Computed values

## potassium heptafluoroprotactinate(V) (K₂PaF₇) [C2/c]
r2SCAN+rVV10 results
formation enthalpy: -3.80 eV/atom

## CuMn2F6 [Cmc21]
r2SCAN+U results
formation enthalpy: -2.55 eV/atom

## BaAuSb [P63/mmc]
r2SCAN+rVV10 results
formation enthalpy: -1.06 eV/atom

## CrTiCl3F3 [C2/c]
r2SCAN+U results
formation enthalpy: -2.50 eV/atom

## antifluorite lithium selenide [Fm3̄m]
HSE06 results
formation enthalpy: -1.39 eV/atom
measured: formation enthalpy -434.1 kJ/mol (298.15 K)

## Li₂MgTiO₄ [Aem2]
r²SCAN results
formation enthalpy: -2.87 eV/atom

## Li₃Ta₂S₄Cl [R3̄m]
r²SCAN results
formation enthalpy: -1.53 eV/atom

## silver indium sulfide (AgInS₂) [R3̄m]
r2SCANh results
formation enthalpy: -0.56 eV/atom

## YOsIrB2 [Fdd2]
PBE results
formation enthalpy: -0.63 eV/atom

## Cs₃Bi₂Cl₆F₃ [P3̄m1]
r2SCAN+rVV10 results
formation enthalpy: -2.13 eV/atom

## K₂Mn₃F₁₂ [R3m]
r2SCAN+U results
formation enthalpy: -2.73 eV/atom

## CsReCl4 [I4/mcm]
r2SCAN+rVV10 results
formation enthalpy: -1.16 eV/atom

## LuZnF5 [I-4m2]
HSE06 results
formation enthalpy: -3.44 eV/atom

## K₃BiO₄ [P1̄]
r²SCAN results
formation enthalpy: -1.43 eV/atom

## Ti₂Ni₉Si [R3̄m]
r²SCAN results
formation enthalpy: -0.41 eV/atom

## BaSrSnS4 [P21/m]
r2SCAN+rVV10 results
formation enthalpy: -1.67 eV/atom